Calculated properties

Q: What does ωB97M-V//ωB97X-D3(BJ) give for gaseous InH2Cl (name: chlorodihydridoindium)?
A: The cation relaxation energy (E_relaxed − E_neutral geometry) is -0.40 eV and the anion energy change on optimisation from the neutral molecule's geometry is -0.62 eV.

Task: estimate the r2SCAN-D4 on a saddle from the learned potential OrbMol-v2 result for the gas-phase insertion TiI4 + SiCl2 → Ti(SiCl2I)I3 (remark: not checked against measurements; DFT didn't confirm this saddle).
Answer: transition-state energy without ZPE or thermal corrections vs. the free reactants (singlet route, step 1 of 2) -29.5 kJ mol⁻¹ and transition-state energy without ZPE or thermal corrections vs. the free reactants (singlet route, step 2 of 2) -84.8 kJ mol⁻¹

Q: What does RPBE-D3//r2SCAN+rVV10 give for PH3 adsorbed on amorphous HfO2 with 6.7 F per nm² (0.84 intact molecules per nm²) (remark: not checked against measurements; one small patch, and a learned potential made the glass; the surface is metastable, as it has a lower form; a bond of the surface opens)?
A: The adsorption energy (negative if bound) is -0.73 eV.

Q: What does r2SCAN give for H_O (one H on an O site) in amorphous In-Ga-Zn oxide with In:Ga:Zn = 3:2:1 (charge -1, with H bonded to In at 1.94 Å, Ga at 2.05 Å, In at 2.29 Å, and 2.59 Å from the nearest O) (remark: a learned potential made the glass; this method's wavenumbers just missed their lab check)?
A: The maximum harmonic vibrational wavenumber of H is 1200 cm^-1 and the net Bader charge of H is -0.51 e.

Task: estimate the r2SCAN result for S occupying Si sites at the coincidence-lattice interface of tetragonal WSi2(110) against Ti-terminated TiN(111) (A = 0.71 nm² per solute, coincidence lattice of 4:9 surface meshes, azimuthal rotation 0.2°, TiN strained by 1.2% and 0.4%) (remark: this method missed its lab check; an idealized interface, with no sites tried inside the TiN; the conductor would break within itself first).
Answer: Rice-Wang change in work of separation per solute atom, solute on the WSi2 fracture surface (negative if embrittling) -1.50 eV and segregation-induced change in W_sep per unit area (solute staying on the WSi2 fracture surface) -0.34 J/m2

Task: estimate the CCSD(T)//ωB97X-D3(BJ) result for the gas-phase dissociative ionization e⁻ + AsO(OH) → As(OH)⁺ + O + 2 e⁻ (remark: not checked against measurements).
Answer: thermochemical threshold at 0 K 14.07 eV

Task: estimate the rev-vdW-DF2 result for Mo(CH3NCH2)(N(CH3)2)3 adsorbed on Si-terminated Mo3Si(110).
Answer: maximum Mo-N bond length within the adsorbate 2.32 Å

Q: What does rev-vdW-DF2 give for an ordered monolayer of the silanetriol C12H12O3Si (O-H* + R-Si(OH)3 → O-Si(OH)2R* + H2O, R = biphenyl-4-yl) on hydroxylated α-quartz SiO2(0001) (9.7 geminal silanols/nm²) (remark: not checked against measurements; the silanes aren't cross-linked; a small difference, which magnifies errors; at one density or more, includes a rearrangement of the surface)?
A: The energy change per molecule added on taking the packing density from 3.25 to 4.87 per nm² (negative if energy is released) is -0.4 eV.

Task: estimate the TASK on r2SCAN geometries result for heavily doped SiGe (F-43m) with 3.12% substitution of Ge by Bi ([Bi] = 7.3×10²⁰ cm⁻³) (non-SOC calculation, ordered alloy host at its undoped r2SCAN lattice constants, periodic neutral impurity array) (remark: not checked against measurements).
Answer: Fermi energy above the conduction band edge for jellium doping of the pure host to the same electron density 0.239 eV

Q: What does ωB97M-V/SMD//B3LYP-D4 give for the third transition state in the aqueous cleavage of the Si-O bond of Si(OH)2F-OSiH3 (a cluster model of SiO2) by HF with HCl (3 further explicit waters, etchant at 1 mol/L, its parts already together, associative path; at this point: Si-O breaks)?
A: The Si-O Wiberg bond order (bond to the leaving group) is 0.23, the IAO partial charge of the central Si is 2.01 e and the intrinsic atomic orbital (IAO) charge of the departing oxygen is -0.86 e.

Task: estimate the LAK + Boltzmann transport with a constant mean free path result for SrNi2P2 [I4/mmm] (r2SCAN-optimized geometry) (remark: the same calculation in r2SCAN missed its lab check; a component's sign depends on the scattering that is assumed; so anisotropic that a polycrystal's value can lie far from the mean).
Answer: low-field Hall coefficient R0 for H ∥ a at T = 295 K 0.002 ×10⁻¹⁰ m³/C, low-field ordinary Hall coefficient RH at 295 K for B ∥ c 0.363 ×10⁻¹⁰ m³/C and orientationally averaged weak-field ordinary Hall coefficient at 295 K 0.123 ×10⁻¹⁰ m³/C

Task: estimate the ωB97X-D3(BJ) result for the gas-phase reaction SiCl(CH3)3 + cyclo[OSiH2OSiH2OSiH2] → Si(CH3)3(OSiH2OSiH2OSiH2Cl) (second reactant: a molecular model of a siloxane ring of three Si; surface modeled: silica).
Answer: change in entropy from reactants to products at 298 K and 1 bar -138.7 J/(mol K) and zero-point energy difference (products minus reactants) 2.1 kJ mol⁻¹